First-principles data

Mg5CaSe6 (P31m) was studied in HSE (remark: doubtful: the cell and its end members may not have kept one structure), where its E_mix (ref. MgSe and CaSe, both P63mc) equals 29.96 meV/atom.